DFT results

[r²SCAN molecular dynamics] H-terminated Si(111) (one H per surface Si) after addition of 5.2 HCl per nm², recoil ejection of SiCl3 from the surface, 6.102 eV of recoil energy imparted along the outward normal to the entire SiCl3 moiety, attached via 1 Si–Si bond with its Si lying 1.72 Å beneath the topmost atom, 1.15 nm² simulation cell, 0 K, single run: Δz of SiCl3 at 185.59 fs = 3.51 Å